First-principles data

magnesia (space group Fm-3m), N_O center, charge state -1, free-carrier scattering neglected, defect concentration 1 × 10²⁰ cm⁻³, T = 300 K, RTA
functional: HSE06 (partly with r2SCAN force constants) + T-matrix and Boltzmann transport
remark: the same calculation in r2SCAN missed its lab check on dopants that give free carriers; the defect's scattering is probably a little low
frequency below which phonons carry 50% of the heat: 6.2 THz
phonon mean free path at 50% cumulative thermal conductivity: 43 nm

zinc-blende AlAs (space group F-43m), vacancy on As's site, charge +3, no free-carrier scattering, 1e20 defects/cm³, 300 K, relaxation-time approximation
functional: r2SCAN + T-matrix and Boltzmann transport
remark: this method missed its lab check on dopants that give free carriers; the defect's scattering is probably a little low; a lower structure may have been missed; this charge state may not be the stable one
frequency below which phonons carry 50% of the heat: 1.3 THz
phonon mean free path at 50% cumulative thermal conductivity: 310 nm

cubic gallium(III) arsenide, B_As center, charge state -2, free-carrier scattering neglected, defect concentration 1 × 10²⁰ cm⁻³, T = 300 K, RTA
functional: r2SCAN + T-matrix and Boltzmann transport
remark: this method missed its lab check on dopants that give free carriers; the defect's scattering is probably a little low
frequency below which phonons carry 50% of the heat: 1.5 THz
phonon mean free path at 50% cumulative thermal conductivity: 270 nm

diamond (carbon), Mg_i center, charge state 0, defect concentration 1×10²⁰ cm⁻³, T = 300 K, within the RTA
functional: PBEsol (partly with r2SCAN force constants) + T-matrix and Boltzmann transport
remark: the same calculation in r2SCAN missed its lab check; from a small supercell, whose images affect the defect strongly
frequency below which phonons carry 50% of the heat: 3.6 THz
phonon mean free path at 50% cumulative thermal conductivity: 2600 nm

bromellite (beryllia), vacant O lattice site, charge state 0, defect concentration 1×10²⁰ cm⁻³, T = 300 K, within the RTA
functional: PBEsol (partly with r2SCAN force constants) + T-matrix and Boltzmann transport
remark: the same calculation in r2SCAN missed its lab check; a lower structure may have been missed; this charge state may not be the stable one
frequency below which phonons carry 50% of the heat: 7.9 THz
phonon mean free path at 50% cumulative thermal conductivity: 72 nm

3C-carborundum, Sc_C center, q = +3, Sc relaxed off-site to a vacancy–interstitial-like geometry, no electron–phonon scattering, defect density 1e20 cm⁻³, T = 300 K, relaxation time approximation
functional: HSE06 (partly with r2SCAN force constants) + T-matrix and Boltzmann transport
remark: the same calculation in r2SCAN missed its lab check on dopants that give free carriers; the defect's scattering is probably a little low; from a small supercell, whose images affect the defect strongly; rough, as an atom is too loosely held to be harmonic
frequency below which phonons carry 50% of the heat: 3.1 THz
phonon mean free path at 50% cumulative thermal conductivity: 470 nm

c-boron monophosphide, Ga_B center, charge state 0, defect concentration 1×10²⁰ cm⁻³, T = 300 K, within the RTA
functional: PBEsol (partly with r2SCAN force constants) + T-matrix and Boltzmann transport
remark: the same calculation in r2SCAN missed its lab check
frequency below which phonons carry 50% of the heat: 3.2 THz
phonon mean free path at 50% cumulative thermal conductivity: 360 nm

zinc-blende GeSi (space group F-43m), C on Ge's site, ordered model, neutral, 1e20 defects/cm³, 300 K, relaxation-time approximation
functional: PBEsol (partly with r2SCAN force constants) + T-matrix and Boltzmann transport
remark: the same calculation in r2SCAN missed its lab check; the real, disordered material conducts heat much less well
frequency below which phonons carry 50% of the heat: 1.6 THz
phonon mean free path at 50% cumulative thermal conductivity: 970 nm

germanium-I, Pd_Ge center, charge state 0, defect concentration 1×10²⁰ cm⁻³, T = 300 K, within the RTA
functional: r2SCAN + T-matrix and Boltzmann transport
remark: this method missed its lab check; the change in the bonds probably reaches beyond the atoms calculated; rough, as its electronic state depends on the k-points; rough, as an atom is too loosely held to be harmonic; rough, as its distortion may be an artifact of one k-point
frequency below which phonons carry 50% of the heat: 2.7 THz
phonon mean free path at 50% cumulative thermal conductivity: 54 nm

rutile stannic oxide, RTA, 300 K
functional: r2SCAN + Boltzmann transport (3- and 4-phonon and isotope scattering)
frequency below which phonons carry 10% of the heat: 0.78 THz
frequency below which phonons carry 50% of the heat: 3.1 THz
frequency below which phonons carry 90% of the heat: 7.1 THz

cubic boron monoarsenide (space group F-43m), F_As center, q = +1, spin 1/2, with off-center relaxation of F, defects at 1×10²⁶ m⁻³, 300 K, single-mode relaxation-time approximation, phonon-electron scattering omitted
functional: PBEsol (partly with r2SCAN force constants) + T-matrix and Boltzmann transport
remark: the same calculation in r2SCAN missed its lab check on dopants that give free carriers; leaves out scattering by the defect's spin or reorientation; from a small supercell, whose images affect the defect strongly
frequency below which phonons carry 50% of the heat: 1.6 THz
phonon mean free path at 50% cumulative thermal conductivity: 840 nm

zinc blende indium(III) phosphide, Mo_In center, 300 K, defect conc. 1E20/cm3, q = +1, 2 unpaired e⁻, relaxation-time approx., excl. free-carrier scattering
functional: PBEsol (partly with r2SCAN force constants) + T-matrix and Boltzmann transport
remark: the same calculation in r2SCAN missed its lab check on dopants that give free carriers; the defect's scattering is probably a little low; leaves out scattering by the defect's spin or reorientation
frequency below which phonons carry 50% of the heat: 1.2 THz
phonon mean free path at 50% cumulative thermal conductivity: 530 nm

wurtzite aluminium nitride (space group P63mc), P_N center, charge state 0, defect concentration 1×10²⁰ cm⁻³, T = 300 K, within the RTA
functional: PBEsol (partly with r2SCAN force constants) + T-matrix and Boltzmann transport
remark: the same calculation in r2SCAN missed its lab check
frequency below which phonons carry 50% of the heat: 3.4 THz
phonon mean free path at 50% cumulative thermal conductivity: 410 nm

alpha-gallium(III) nitride, Ni_i center, 300 K, defect conc. 1E20/cm3, q = +2, 2 unpaired e⁻, relaxation-time approx., excl. free-carrier scattering
functional: PBEsol (partly with r2SCAN force constants) + T-matrix and Boltzmann transport
remark: the same calculation in r2SCAN missed its lab check on dopants that give free carriers; the defect's scattering is probably a little low; leaves out scattering by the defect's spin or reorientation
frequency below which phonons carry 50% of the heat: 1.9 THz
phonon mean free path at 50% cumulative thermal conductivity: 970 nm

α-Al2O3 (space group R-3c), As on O's site, charge -1, no free-carrier scattering, 1e20 defects/cm³, 300 K, relaxation-time approximation
functional: r2SCAN + T-matrix and Boltzmann transport
remark: this method missed its lab check on dopants that give free carriers; the defect's scattering is probably a little low
frequency below which phonons carry 50% of the heat: 3.9 THz
phonon mean free path at 50% cumulative thermal conductivity: 41 nm

zinc blende gallium(III) phosphide (space group F-43m), H_P center, q = +2, H relaxed off-site, no electron–phonon scattering, defect density 1e20 cm⁻³, T = 300 K, relaxation time approximation
functional: r2SCAN + T-matrix and Boltzmann transport
remark: this method missed its lab check on dopants that give free carriers; the defect's scattering is probably a little low; rough, as an atom is too loosely held to be harmonic
frequency below which phonons carry 50% of the heat: 1.1 THz
phonon mean free path at 50% cumulative thermal conductivity: 520 nm

monoclinic gallia, As_Ga center, octahedral Ga site, +2 charge state, phonon-carrier scattering neglected, defect concentration 1×10²⁰ cm⁻³, 300 K, RTA
functional: r2SCAN + T-matrix and Boltzmann transport
remark: this method missed its lab check on dopants that give free carriers; the defect's scattering is probably a little low
frequency below which phonons carry 50% of the heat: 2.2 THz
phonon mean free path at 50% cumulative thermal conductivity: 85 nm

c-boron nitride, Fe_B center, RTA at 300 K, 1×10^20 uncharged defects per cm³, each with 5 unpaired electrons
functional: HSE06 (partly with r2SCAN force constants) + T-matrix and Boltzmann transport
remark: the same calculation in r2SCAN missed its lab check; leaves out scattering by the defect's spin or reorientation
frequency below which phonons carry 50% of the heat: 10 THz
phonon mean free path at 50% cumulative thermal conductivity: 110 nm

β-trisilicon tetranitride (space group P63/m), As_N center, 6h N site, charge +2, As relaxed off the site, like an interstitial beside a vacancy, no free-carrier scattering, 1e20 defects/cm³, 300 K, relaxation-time approximation
functional: PBEsol (partly with r2SCAN force constants) + T-matrix and Boltzmann transport
remark: the same calculation in r2SCAN missed its lab check on dopants that give free carriers; the defect's scattering is probably a little low; this method makes the pure crystal's conductivity far too high
frequency below which phonons carry 50% of the heat: 4.0 THz
phonon mean free path at 50% cumulative thermal conductivity: 55 nm

IGZO (space group R3m), P_Zn center, ordered structure, +3 charge state, defect concentration 1×10²⁰ cm⁻³, 300 K, RTA, electron-phonon scattering neglected
functional: HSE06 (partly with r2SCAN force constants) + T-matrix and Boltzmann transport
remark: the same calculation in r2SCAN missed its lab check on dopants that give free carriers; the defect's scattering is probably a little low; the real, disordered material conducts heat much less well
frequency below which phonons carry 50% of the heat: 1.3 THz
phonon mean free path at 50% cumulative thermal conductivity: 290 nm

zinc blende indium(III) arsenide (space group F-43m), Sn_As center, charge state -1, free-carrier scattering neglected, defect concentration 1 × 10²⁰ cm⁻³, T = 300 K, RTA
functional: PBEsol (partly with r2SCAN force constants) + T-matrix and Boltzmann transport
remark: the same calculation in r2SCAN missed its lab check on dopants that give free carriers; the defect's scattering is probably a little low; the host's gap nearly or wholly closes in this functional
frequency below which phonons carry 50% of the heat: 0.92 THz
phonon mean free path at 50% cumulative thermal conductivity: 320 nm

bixbyite In2O3 (space group Ia-3), vacancy on O's site, charge +2, no free-carrier scattering, 1e20 defects/cm³, 300 K, relaxation-time approximation
functional: r2SCAN + T-matrix and Boltzmann transport
remark: this method missed its lab check on dopants that give free carriers; the defect's scattering is probably a little low; the change in the bonds probably reaches beyond the atoms calculated; a lower structure may have been missed; this charge state may not be the stable one
frequency below which phonons carry 50% of the heat: 1.4 THz
phonon mean free path at 50% cumulative thermal conductivity: 120 nm

monoclinic HfO2 (space group P21/c), C on Hf's site, charge -4, C relaxed off the site, like an interstitial beside a vacancy, no free-carrier scattering, 1e20 defects/cm³, 300 K, relaxation-time approximation
functional: PBEsol (partly with r2SCAN force constants) + T-matrix and Boltzmann transport
remark: the same calculation in r2SCAN missed its lab check on dopants that give free carriers; the defect's scattering is probably a little low; the host's anharmonic force constants fit less well than usual
frequency below which phonons carry 50% of the heat: 2.0 THz
phonon mean free path at 50% cumulative thermal conductivity: 27 nm

zinc blende aluminium phosphide, Sb_P center, charge state 0, defect concentration 1×10²⁰ cm⁻³, T = 300 K, within the RTA
functional: PBEsol (partly with r2SCAN force constants) + T-matrix and Boltzmann transport
remark: the same calculation in r2SCAN missed its lab check
frequency below which phonons carry 50% of the heat: 3.3 THz
phonon mean free path at 50% cumulative thermal conductivity: 87 nm